Be(OH)F (space group Pna21) (gap: G0W0, wavelength: 157, thickness: 500) was studied in r2SCAN+rVV10 with independent particles and G0W0's gap, at 157 nm, where its refractive index n at 157 nm (below the direct band gap) equals 1.48 and its Δn at 157 nm (for hν < direct E_g) equals 0.036.